compound & symmetry & system & theory & remark & result & experiment \\
\hline
CaCl2 (calcium dichloride) & R-3m & - & HSE06@PBE & - & computed band gap 6.89 eV & CaCl2 (Pnnm): band gap = 10.5 eV (single crystal, XPS and quantum yield) \\
Ga2Al2BiAs3 & Fmm2 & - & r²SCAN & doubtful: it includes the strain energy of another functional's geometry & energy of mixing from GaAlBi2 and GaAlAs2 in the P-4m2 structure 38.74 meV/atom & - \\
NbWS3Se & P3m1 & As substitutional on Se, doped with 11.1% arsenic & PBE+D3(BJ) & - & lattice constant a 3.263 Å; lattice constant c 12.08 Å; mean distance from the doped site to its 3 nearest neighbours 2.559 Å; change in volume per atom -0.244 % & - \\
ZrS3 (zirconium trisulphide) & P21/m & - & PET-MAD-S 1.6+D3(BJ) (machine-learned potential) & - & shear modulus (Hill average) 25.96 GPa; Young's modulus (Hill average) 63.45 GPa; Poisson's ratio (Hill average) 0.222 & - \\